DFT results

Crystal, Symmetry, System, Theory, Remark, Result
"loss of one H atom from adsorbed COOH to the W(110) surface, leaving CO2* and H*", -, -, RPBE//rev-vdW-DF2, -, transition-state energy relative to the adsorbed reactant 0.86 eV
cubic In2O3, -, "nearest-neighbor Zr(In)–O(i) pair, charge +1, on the In site with 6 O at 2.13 to 2.23 Å", r²SCAN, "such values missed their lab check, which had only other elements", initial-state In 3d core-level binding energy shift relative to the pristine crystal for an atom 3.0 Å from the defect center 0.52 eV; initial-state In 3d core-level binding energy shift relative to the pristine crystal for an atom 3.2 Å from the defect center 0.25 eV; initial-state In 3d core-level binding energy shift relative to the pristine crystal for an atom 3.4 Å from the defect center 0.39 eV; initial-state In 3d core-level binding energy shift relative to the pristine crystal for an atom 3.6 Å from the defect center 0.42 eV
"surface reaction SiF2I_ads → SiF2_ads + I_ads on CoSi(100), Co/Si termination", -, -, RPBE//rev-vdW-DF2, not checked against measurements, "reaction energy relative to isolated adsorbed species, without coadsorbate interactions 0.10 eV"
layered hexagonal (held flat) GaN with In on 33.3% of the cation sites, -, "clamped to the wurtzite phase's (0001) plane at +2% biaxial strain, one quasi-random Ga32In16N48 cell", r²SCAN, not checked against measurements, lattice parameter a 3.370 Å; c-axis length 5.087 Å
aqueous acid–base equilibrium [Ta(C2H3O2)(OH)4(H2O)] ⇌ H⁺ + [Ta(C2H3O2)(OH)5]⁻, -, "ligand, in any protonation state: acetate", PBE0-D3(BJ)/SMD//B3LYP-D4 with no outer waters and a literature proton hydration energy, the same calculation in ωB97M-V/SMD missed its lab check; the method's mean absolute error on like measurements is 4.1 log units, acid ionization constant (pK_a) at 25 °C 7.8
non-crystalline In–Ga–Zn oxide with [In]:[Ga]:[Zn] = 2:2:1, -, "O atom (neighbours Ga at 1.84 Å (which has 4 O), Zn at 1.92 Å (4 O), In at 2.20 Å (6 O)), defect-free, quenched sample 7", HSE06 ΔSCF on r2SCAN geometries, not checked against measurements; a learned potential made the glass, "EB(O 1s) − ⟨EB(O 1s, defect-free film)⟩ -0.32 eV"
Al, Fm-3m, "Mn-F pair (Mn on Al's site and F off-centre on a vacant Al site), 108-site supercell, 3.32 Å apart, on lattice sites 2.82 Å apart, sharing 1 host neighbour, F beside 3 Al", r²SCAN, this method missed its lab check on indium's pairs in Cu and Ag; may include binding to the vacancy beside F; may not be converged with the k-mesh, Eb (positive if bound) -0.115 eV
reaction cyclo[C(CH2CH3)CH2CH2CH2CH2]* → cyclo[C(CH2CH3)CH2CH2CH2CH]* + H* on Ni/Si-terminated NiSi(010) (axes b < a < c), -, -, optB88-vdW//rev-vdW-DF2, the same calculation in rev-vdW-DF2 missed its lab check, transition-state energy relative to the adsorbed reactant 1.15 eV
Gd-doped wurtzite GaN with Gd on 16.7% of cation sites, -, "stress-free, one quasi-random Ga40Gd8N48 cell, single domain", HSE, not checked against measurements, e33 1.19 C/m2; e31 -0.53 C/m2; e15 -0.32 C/m2; effective e31 of a clamped film -0.98 C/m2
SiBr3Cl* dissociation into SiBr2Cl* and Br* on the Si-terminated C49-TiSi2(021) surface (a < c < b), -, -, r2SCAN+rVV10//rev-vdW-DF2, the same calculation in rev-vdW-DF2 missed its lab check; DFT didn't follow the whole path, transition-state energy relative to the adsorbed reactant 0.53 eV; TS energy vs. gas-phase reactant 0.09 eV
"Sc-substituted rutile TiO2 (8-f.u. supercell, 2 Sc_Ti, 1 oxygen vacancy)", -, "lowest arrangement found, (001) film at 0% biaxial strain, space group Imm2, the ideal rutile cell's axes a ≤ b", DFT-LDA, not checked against measurements; undoped rutile TiO2 comes out much too soft; includes local shifts around the defects, avg. Ti polar shift ∥ a 0.048 Å; average polar displacement of Ti along b 0.048 Å; average polar displacement of Ti along c 0.000 Å; polarization P from ionic displacements and formal charges 6.5 μC/cm²
non-crystalline In–Ga–Zn oxide with [In]:[Ga]:[Zn] = 5:1:6, -, "O atom (bonded to 1 In, 1 Ga and 1 Zn; 3.28 Å from the defect) at an O vacancy holding one H (charge +1; as H on metal; the missing O was bonded to 2 In and 2 Zn; nearest metals Zn at 2.0 Å, In at 2.2 Å, Zn at 2.2 Å, In at 2.3 Å and Ga at 3.7 Å)", r²SCAN, such values missed their lab check; a learned potential made the glass, ¹⁷O C_Q 6.20 MHz; asymmetry parameter η of the electric field gradient tensor 0.53